{"compound": "Hf3TiSe8", "space_group": "P2/m", "system": "sheet, 1 layer", "method": "HSE06+D3", "calculated minimum direct band gap [eV]": 0.860}
{"compound": "Cs2HfBr2Cl3I", "space_group": "Fmm2", "method": "r²SCAN", "formation energy per atom [eV/atom]": -2.11}
{"compound": "Sc3GeN", "space_group": "Cmcm", "method": "r²SCAN+SOC", "electronic density of states near the Fermi level (within about 0.4 eV) [states/eV per atom]": 0.622}
{"compound": "Be4SeO7", "space_group": "R3", "method": "HSE", "V/N [Å³ per atom]": 8.5}
{"compound": "Mg2Zn3S4Se", "space_group": "I-4m2", "system": "chlorine on the sulfur site (next to 4 Zn), 1/12 substitution", "method": "MACE-MPA-0 (machine-learned potential)", "ΔE_sub [eV]": 0.17}
{"compound": "MoSn4S10", "space_group": "C2/m", "method": "r²SCAN+rVV10", "mean layer spacing [angstrom]": 5.820}
{"compound": "Pd5Te", "space_group": "Cmmm", "system": "(010) surface, 11.5 Å film", "method": "LDA", "remark": "doubtful: it includes the strain energy of another functional's geometry", "surface formation energy [J/m2]": 2.07}
{"compound": "SrCa3Pt8", "space_group": "Cm", "system": "lanthanum on the calcium site (next to 1 Ca, 12 Pt and 3 Sr), 1/9 substitution", "method": "r²SCAN-L", "electronic density of states near the Fermi level (within about 0.4 eV) [states/eV per atom]": 0.564}